Crystal & Space group & System & Functional & ΔEf [eV] \\
\hline
PtAsS & Pca21 & neutral vacancy on the S sublattice, under sulfur-rich conditions & r2SCAN meta-GGA & 1.18 \\
RbInTe2 & I4/mcm & neutral vacancy on the In sublattice, under indium-rich conditions & r²SCAN+rVV10 & 3.44 \\
ScRh2Cd & Fm-3m & neutral vacancy on the Rh sublattice, under rhodium-rich conditions & r2SCAN meta-GGA & 0.99 \\
Ba4In2Te2Se5 & P4/mbm & neutral vacancy on the Se sublattice, under selenium-rich conditions & r2SCAN meta-GGA & 2.40 \\
Ca4Ag3Sn & R-3m & neutral Ca vacancy, Ca-rich & r2SCAN meta-GGA & 1.61 \\
MgHgO2 & R-3m & neutral vacancy on the O sublattice, under oxygen-rich conditions & r2SCAN meta-GGA & 2.51 \\
Fe3CrV4O16 & C2 & neutral Fe vacancy, Fe-rich & r²SCAN+U & 6.65 \\
Ni15Ti4O24 & P-3m1 & neutral vacancy on the Ni sublattice, under nickel-rich conditions & r²SCAN+U & 4.07 \\
AgMg2InTe4 & I-42m & neutral Te vacancy, Te-rich & r²SCAN+rVV10 & 2.76 \\
Ac2S3 & Pnma & neutral vacancy on the S sublattice, under sulfur-rich conditions & r2SCAN meta-GGA & 3.74 \\
Au2InGa2 & P63/mmc & neutral vacancy on the Ga sublattice, under gallium-rich conditions & r2SCAN meta-GGA & 0.97 \\
Gd2Sn2O7 & Fd-3m & neutral O vacancy, O-rich & r2SCAN meta-GGA & 4.38 \\